{"compound": "a-InGaZnO4 (low density, 4.75 g/cc)", "system": "O atom (neighbours Ga at 1.85 Å (which has 4 O), Ga at 1.91 Å (4 O), In at 2.32 Å (6 O); 3.11 Å from the defect) at an O vacancy with one H 4.1 Å away (charge 0; as H on metal; the missing O was bonded to 1 In and 2 Ga; the metals nearest to the vacant site are In at 1.7 Å, Ga at 2.3 Å, Zn at 2.3 Å, Zn at 3.8 Å and Ga at 3.8 Å)", "method": "r2SCAN", "remark": "a learned potential made the glass; this form is never the stable one in HSE06", "net s spin on the atom (in its PAW sphere) [electrons]": 0.008, "net p spin on the atom (in its PAW sphere) [electrons]": 0.051}